DFT (PBEsol) run on SiGe (Cm), Bi substituting for Ge (site 4 of 5), 6.67% Bi finished: lattice parameter along the a axis = 13.10 angstrom, unit cell dimension b = 3.945 angstrom, lattice constant c = 9.653 angstrom, avg. dopant–NN distance (4 neighbors) = 2.688 angstrom, change in average atomic volume = 2.055 %
HSE06 hybrid DFT run on Mg2AsCl (R3m), (11-20) surface, 10.9 Å film finished: calculated energy gap = 1.45 eV
SevenNet-0 (machine-learned potential) run on GeSb2Te4 (R3m), sheet, 1 layer (remark: doubtful: it includes the strain energy of another functional's geometry) finished: E_f = -0.14 eV atom⁻¹
DFT (PBE) run on HfVS4 (P2/m) finished: density of states N(E) averaged over approximately EF ± 0.2 eV = 0.463 states/eV per atom, spin polarization near EF = 85.30 %, highest spin moment of any atom = 0.988 μB
SevenNet-l3i5 (machine-learned potential) run on SrCaSnPbO6 (I-4) (remark: doubtful: the cell and its end members may not have kept one structure) finished: SrCaSn2O6–SrCaPb2O6 mixing energy (I-42m endmembers as reference) = 10.65 meV atom⁻¹
DFT (PBEsol) run on PtCdAl2 (P-3m1), (10-10) surface plane, film 14.2 angstroms in thickness finished: mean distance to the closest neighbouring atom = 2.529 angstrom, slab thickness d between the centres of the outermost atoms = 11.74 angstrom, shortest interatomic distance = 2.423 angstrom
DFT (PBEsol) run on NaGeNO (Pca21), (100) surface, 5.6 Å film finished: surface energy γ = 1.06 J/m2
MS2 run on niobium monophosphide (I41md), (110) surface plane, film 4.7 angstroms in thickness (remark: doubtful: it includes the strain energy of another functional's geometry) finished: surface energy γ = 2.15 J/m2
DFT (PBEsol) run on Th2AlH4 (I4/mcm) finished: density of states N(E) averaged over approximately EF ± 0.4 eV = 0.300 states/eV per atom
optB88-vdW run on Ba2ZrTiO6 (Cm), neutral interstitial Li atom, 30-atom supercell, referenced to the pure elements (remark: doubtful: it includes the strain energy of another functional's geometry) finished: energy of formation = 1.26 eV
DFT (PBEsol) run on CoCu (P2/m), (001) surface plane, film 22.3 angstroms in thickness finished: work function Φ = 5.01 eV
DFT (PBEsol) run on Ti2Mo3, (100) film, about 13 Å thick ({211} on the underlying cubic axes), with Ta for the outermost Ti (remark: doubtful) finished: density of states N(E) averaged over approximately EF ± 0.2 eV = 0.845 states/eV per atom
HSE06 hybrid DFT run on sodium hydride (Fm-3m), (110) surface plane, film 6.8 angstroms in thickness finished: electron affinity (EA) = 1.10 eV
vdW-DF-cx run on W4Se5Te3 (P3m1), substitutional As impurity at the Te site (site 2 of 3), site fraction 1/9 (remark: doubtful) finished: net spin magnetic moment per cell = 0.001 μB, highest spin moment of any atom = 0.000 μB
DFT (PBE) run on Hf3ZrO8 (I-42m), neutral Hf vacancy (site 2 of 2), 24 atoms/cell finished: mean outward relaxation of the nearest neighbours around the defect = 0.130 angstrom, maximum host-atom displacement Δr_max = 0.212 angstrom
PBE0 run on InGa3Al2P6 (P1) finished: calculated widest band gap in the vicinity of the Fermi level = 2.922 eV, calculated energy separation between the highest filled and lowest empty states = 2.922 eV
DFT (PBEsol) run on BiSbTe3, substitutional Sn impurity at the Sb site in a sheet, site fraction 1/4 (remark: doubtful: the moment doesn't fit the electron count, so bands are partly filled on this k-mesh) finished: net spin magnetic moment per cell = 0.642 μB, highest spin moment of any atom = 0.087 μB
DFT (PBEsol) run on aluminum orthotantalate (P2/c), substitutional Zr impurity at the Ta site, site fraction 1/4 (remark: doubtful: the moment doesn't fit the electron count, so bands are partly filled on this k-mesh) finished: calculated widest band gap in the vicinity of the Fermi level = 3.627 eV, calculated energy separation between the highest filled and lowest empty states = 0.000 eV
DFT (PBEsol) run on HfNb3C4 (R-3m), neutral C vacancy (next to 6 Nb), 32 atoms/cell finished: mean outward relaxation of the nearest neighbours around the defect = 0.062 angstrom, maximum host-atom displacement Δr_max = 0.068 angstrom
DFT (PBEsol) run on HfZrO4 (Pc), (010) surface, 5.3 Å film (remark: doubtful: it includes the strain energy of another functional's geometry) finished: surface energy γ = 1.41 J/m2
revPBE run on ScInN2 (R-3m), neutral In vacancy, 28 atoms/cell (remark: doubtful: the moment doesn't fit the electron count, so bands are partly filled on this k-mesh) finished: net spin magnetic moment per cell = 0.535 μB, highest spin moment of any atom = 0.065 μB
PBEsol+D3(BJ) run on In2PAs (R3m), (11-20) surface, 6.4 Å film finished: calculated energy gap = 0.57 eV
DFT-LDA run on W2MoSi6 (C222), (001) surface, 6.6 Å film finished: work function Φ = 4.61 eV
rev-vdW-DF2 run on scacchite (manganous chloride) (R-3m) (remark: not the ground state) finished: highest spin moment of any atom = 4.435 μB